Calculated properties

Formula	Symmetry	Case	Method	Remark	Result
4H-SiC	-	Sr dopant on a Si site (Sr<sub>Si</sub>), defects of charge -2 on quasi-cubic Si sites of the 4H lattice, mean over crystal directions, ignoring scattering by free carriers	HSE06 (partly with r2SCAN force constants) + T-matrix and Boltzmann transport	the same calculation in r2SCAN missed its lab check on dopants that give free carriers; the defect's scattering is probably a little low; may not be converged in the phonon mesh; rough, as it's largely extrapolated to long waves; from a small supercell, whose images affect the defect strongly	phonon thermal conductivity at 300 K and a defect density of 1 × 10²¹ cm⁻³ 45.8 W/(m K)
aluminum nitride AlN	-	H dopant on a N site (H<sub>N</sub>), q = -1, S = 1/2, H relaxed into an interstitial-vacancy-like geometry, no electron-phonon scattering, orientational average	HSE06 (partly with r2SCAN force constants) + T-matrix and Boltzmann transport	the same calculation in r2SCAN missed its lab check on dopants that give free carriers; the defect's scattering is probably a little low; leaves out scattering by the defect's spin or reorientation; the change in the bonds probably reaches beyond the atoms calculated; rough, as it's largely extrapolated to long waves; from a small supercell, whose images affect the defect strongly; rough, as a distortion around the defect is nearly unstable	phonon thermal conductivity at 300 K and a defect density of 1 × 10²¹ cm⁻³ 30.8 W/(m K)
ZnInGaO4	R3m	As on In's site, ordered model, neutral, 1e20 defects/cm³, averaged over directions	HSE06 (partly with r2SCAN force constants) + T-matrix and Boltzmann transport	the same calculation in r2SCAN missed its lab check; the real, disordered material conducts heat much less well	phonon thermal conductivity at 300 K with the defect's mass mismatch but unchanged force constants 24.8 W/(m K); lattice thermal conductivity at 300 K with defect scattering from force-constant changes only 21.0 W/(m K)
gallium nitride GaN	-	Ni interstitial (Ni<sub>i</sub>), q = +2, S = 2/2, without phonon–carrier scattering, orientational average	HSE06 (partly with r2SCAN force constants) + T-matrix and Boltzmann transport	the same calculation in r2SCAN missed its lab check on dopants that give free carriers; the defect's scattering is probably a little low; leaves out scattering by the defect's spin or reorientation	lattice contribution to the thermal conductivity at 300 K with 1 × 10¹⁷ defects per cm³ 238 W/(m K); phononic thermal conductivity at 300 K with 1 × 10¹⁸ defects per cubic centimeter 234 W/(m K); lattice thermal conductivity at 300 K for a defect concentration of 1 × 10¹⁹ cm⁻³ 206 W/(m K); lattice thermal conductivity (LTC) with 1 × 10^20 defects/cm^3 at T = 300 K 123 W/(m K); phonon thermal conductivity at 300 K and a defect density of 1 × 10²¹ cm⁻³ 51.5 W/(m K)